rhombohedral Cr1 O14 S2 Sb2 (space group R-3) by r²SCAN -> volume 12.1 Å³ per atom
triclinic Hf1 Pb6 Sn2 Te13 Y2(1-11) (space group P-1) by r2SCAN+rVV10 -> surface energy 0.37 J/m²
Dy7O9F3 (space group R3), (10-10) surface by r²SCAN -> surface energy 1.22 J/m²
NaGaTe2 (space group I-42d) by DD-r2SCANH with spin-orbit coupling -> excess of the least direct gap over the band gap by DD-r2SCANH 0.00 eV
triclinic B1 O3 Tl1 Zn1 (space group P-1) by r²SCAN -> bulk modulus 19 GPa
orthorhombic lanthanum bismuth oxide (La2BiO2) (space group Cmce) by r²SCAN -> density 7.22 g/cm³, energy above competing phases -107 meV/atom, cohesive energy 6.10 eV/atom
Dy3CdO2(BH4)2Br4F (space group P3) by r2SCAN+rVV10, averaged at 300 K -> mean hole mass 2.74 mₑ
Ru3Ir (space group R-3m) by r²SCAN -> density 15.04 g/cm³, energy above competing phases 44 meV/atom, cohesive energy 6.52 eV/atom, states at Fermi level 0.79 per eV per atom